Simulation summary

* HfS₂ monolayer on a polar CuGaP₂Se₆ monolayer, supercell √3×√3 over 1×1, rotated 30°, polar layer adapted to fit, change from the polar dipole pointing away from HfS₂ to pointing toward HfS₂: HSE06 on r2SCAN+rVV10 geometries (remark: not checked against measurements) change in the valence band offset (HfS2's edge minus the polar layer's) -0.309 eV, change in the conduction band offset (HfS2's edge minus the polar layer's) -0.341 eV, change in the mean electrostatic potential at HfS2's atoms relative to the polar layer's 0.325 V